{"formula": "La2Au3AgAl4", "sg": "P-4m2", "case": "neutral Ag-on-Au antisite (5-fold site), 30-atom cell, from the pure elements", "xc": "SOGGA", "remark": "doubtful: it includes the strain energy of another functional's geometry", "formation energy [eV]": 1.12}
{"formula": "GaSbSe2Te", "sg": "#156", "xc": "LDA", "density of states within about 0.4 eV of the Fermi level [states/eV per atom]": 0.185}
{"formula": "PdSiGe2P2", "sg": "#1", "xc": "HISS", "volume [Å³/atom]": 17.8}
{"formula": "V2PtTe6", "sg": "#12", "xc": "r²SCAN+D3(BJ)", "net magnetic moment [μB/atom]": 0.36}
{"formula": "KLiMgO2", "sg": "C2/m", "case": "(110) surface, 9.5 Å film", "xc": "r²SCAN+D4", "electron affinity [eV]": 1.34}
{"formula": "Ca2Zn2SO3", "sg": "Pmm2", "xc": "PBEsol", "hole mass (harmonic mean over directions) [m_e]": 0.476}
{"formula": "NiHfGe(010) slab", "sg": "#62", "case": "5.7-Å-thick slab", "xc": "PBEsol", "density of states within about 0.2 eV of the Fermi level [states/eV per atom]": 0.814}
{"formula": "TiZrTe3", "sg": "#2", "xc": "MS1", "density of states within about 0.4 eV of the Fermi level [states/eV per atom]": 0.593}